Compound	Space group	Case	Method	Remark	Result
C4N5S3	P-1, no. 2	at 3 GPa	r2SCAN+D3(BJ)	-	electronic DOS in a window of about ±0.4 eV centered on the Fermi energy 0.153 states/eV per atom
In5NAs4	I4/mmm, no. 139	-	DFT-LDA	-	calculated energy gap 0.00 eV
BaPd2Te4	P2_1/m, no. 11	-	DFT (r2SCAN)	-	hole eff. mass (directional harmonic avg.) 0.736 mₑ
BClBrI	P2_1/m, no. 11	biaxially strained by -0.5% in the (010) plane	PBE0	-	calculated direct band gap 5.413 eV
Au2ZnSiSe4	Pmn21	-1% uniaxial strain along [001]	DFT (PBEsol)	-	E_strained − E_unstrained 0.404 meV atom⁻¹; uniaxial tensile stress (negative in compression) -0.519 GPa
CsRbCd2Bi2	P4mm, no. 99	at the lattice parameters of CsRbMg2Bi2	PET-MAD-S 1.6 (machine-learned potential)	-	modulus of rigidity (Hill average) 10.02 GPa; Young's modulus (Voigt–Reuss–Hill average) 25.17 GPa; elastic constant C11 38.87 GPa; elastic constant C12 5.71 GPa; elastic constant C13 11.42 GPa; elastic constant C33 22.43 GPa
LaCoZn3	Pm-3m, no. 221	-	SevenNet-l3i5 (machine-learned potential)	-	polycrystalline longitudinal sound velocity 4.248 km/s; transverse sound velocity vt of the polycrystalline aggregate 2.118 km/s; Debye temperature from elastic constants 263.9 K
Na3BrI2	Imm2, no. 44	-	MS-PBEl	-	ΔEf -1.43 eV atom⁻¹
CoCu3	I4/mmm, no. 139	-	DFT-LDA	-	magnetic moment per atom 0.31 Bohr magnetons per atom
C23H11F5O2S2	P-1, no. 2	-	rVV10	-	longest C bond length in the first coordination shell 1.533 Å
SrMoS3	Pm-3m, no. 221	at 4.5 GPa	hybrid DFT (HSE06)	-	V/N 20.3 A^3/atom
Y2Cu4Pb5	I4/mmm	-	hybrid DFT (HSE06)	-	electronic DOS in a window of about ±0.4 eV centered on the Fermi energy 0.393 states/eV per atom
Pb2ZnWO6	I4/m, no. 87	at 3 GPa	hybrid DFT (HSE06)	-	ΔV/V0 -1.879 %
Ti2SiGeO8	I-4m2	-	DFT (r2SCAN)	-	hole eff. mass (directional harmonic avg.) 1.954 mₑ; median optical excitation energy 6.234 eV
SrMg2Cd2	I4/mmm, no. 139	-	PET-OMat-S (machine-learned potential)	-	V/N 28.0 A^3/atom
W2GaC	P63/mmc	-	SevenNet-0 (machine-learned potential)	-	modulus of rigidity (Hill average) 49.81 GPa; Young's modulus (Voigt–Reuss–Hill average) 137.6 GPa; elastic constant C11 280.1 GPa; elastic constant C12 145.3 GPa; elastic constant C13 155.8 GPa; elastic constant C33 268.0 GPa
Ta2TiWCo8	P-4m2	at 8 GPa	DFT (PBEsol)	-	589 nm refractive index 2.668; 193 nm refractive index 1.280
S	P3221	+4.5% biaxial strain in the (11-20) plane	HSE06+D3	doubtful	electron effective mass m* 0.76 mₑ
K2MnCl4Br2	I4/mmm	+2.4% uniaxial strain along [001]	MACE-MPA-0 (machine-learned potential)	-	V/N 29.4 A^3/atom
CrFeIr2	Pmmm	+3% biaxial strain in the (001) plane	hybrid DFT (HSE06)	doubtful: the run may have ended in a false, metastable or unconverged electronic or spin state	max. atomic spin moment ms 3.497 μ_B
SrCa2Ga4O9	R32, no. 155	-	DFT (r2SCAN)	-	theoretical density 5.260 g cm⁻³; average nearest-neighbour interatomic distance 2.046 Å; cell parameter a 5.385 Å; c lattice constant 22.28 Å; average nearest-neighbor distance at the 6-coordinate Ga site 2.014 Å
Ca2SiTe4	P21/m	-	DFT (r2SCAN)	-	calculated energy gap 0.90 eV
HfZrAg8	C2/m, no. 12	-	DFT (r2SCAN)	-	lowest Γ-point phonon frequency excluding acoustic modes (imaginary reported as negative) 54.19 1/cm
TiMnInC	P63mc	-	DFT (PBEsol)	-	ΔEf -0.41 eV atom⁻¹